Task: estimate the r²SCAN+U and HSE06 result for BaNiFeF7 (Cc).
Answer: highest LO frequency of the IR-active modes 605 cm⁻¹

Task: estimate the DFT-HSE06 result for Ag2GeSe2S (Cmc21).
Answer: high-frequency relative permittivity 7.30, index of refraction 2.70, birefringence 0.091, below-gap reflectance 0.211 and electronic dipole polarizability 23.2 Å³ per formula unit